DFT results

AcGa2Si2 in I4/mmm, No. 139
functional: r²SCAN
mass density: 6.72 g cm⁻³
E_coh per atom: 4.01 eV/atom
DOS at E_F: 0.38 per eV per atom

Sm2SCl4 in C2/c
functional: r²SCAN
mass density: 4.61 g cm⁻³
energy relative to competing phases: 4 meV/atom

Cu3HgS3 in Pm, No. 6
functional: r²SCAN
mass density: 5.89 g cm⁻³
energy relative to competing phases: 43 meV/atom
E_coh per atom: 3.22 eV/atom
DOS at E_F: 0.27 per eV per atom

GdHg3Tl2 in P6322
functional: r²SCAN
mass density: 12.16 g cm⁻³
energy relative to competing phases: 131 meV/atom
E_coh per atom: 1.74 eV/atom
DOS at E_F: 0.53 per eV per atom

Sr2TeI2 in R-3m
functional: r²SCAN+rVV10
mass density: 4.42 g cm⁻³
energy relative to competing phases: 9 meV/atom
E_coh per atom: 3.83 eV/atom

Ba4CuO5 in Cmcm, No. 63
functional: r²SCAN+rVV10
mass density: 6.02 g cm⁻³
energy relative to competing phases: 22 meV/atom
E_coh per atom: 5.19 eV/atom

CaBi2Te2S2 in R-3m, No. 166
functional: rev-vdW-DF2
mass density: 6.22 g cm⁻³

Mn3RhH in P63/mmc, No. 194
functional: r²SCAN
mass density: 7.68 g cm⁻³
E_coh per atom: 3.73 eV/atom
DOS at E_F: 0.511 per eV per atom